{"formula": "unsupported 6-cation-layer ZrO2 (001) slab cleaved from the monoclinic P21/c phase", "case": "with 1 × (O added as a peroxide) on each face per 27 Å² cell", "xc": "PBEsol on r2SCAN+rVV10 geometries", "remark": "not checked against measurements", "surface formation energy (mean of both faces, relative to the crystal and free O2 at 0 K) [J/m^2]": 1.51, "relative energy (references: bulk monoclinic P21/c and free O2, 0 K) [meV per cation]": 422.3, "E_ads per O bound as peroxide (vs. bare film + O2, negative if favorable) [eV]": -0.058, "absolute difference in E_vac between the top and bottom surfaces [eV]": 0.01}
{"formula": "Pbcn HfO2 (001) slab in vacuum (8 cation layers)", "case": "indexed on a 4.9 × 5.7 × 5.2 Å cell, bare", "xc": "r2SCAN on r2SCAN+rVV10 geometries", "remark": "not checked against measurements", "surface formation energy (mean of both faces) [J/m^2]": 1.80, "energy measured from that of the bulk P21/c monoclinic structure [meV per cation]": 484.5, "E(parent bulk) − E(monoclinic P21/c bulk) [meV per cation]": 92.7, "absolute difference in E_vac between the top and bottom surfaces [eV]": 0.00}
{"formula": "unsupported 5-cation-layer Hf0.5Zr0.5O2 (100) slab cleaved from the monoclinic P21/c phase", "case": "Hf and Zr in alternate planes, bare", "xc": "PBEsol on r2SCAN+rVV10 geometries", "remark": "not checked against measurements", "surface formation energy (mean of both faces) [J/m^2]": 1.92, "energy measured from that of the bulk P21/c monoclinic structure [meV per cation]": 658.1, "absolute difference in E_vac between the top and bottom surfaces [eV]": 0.19}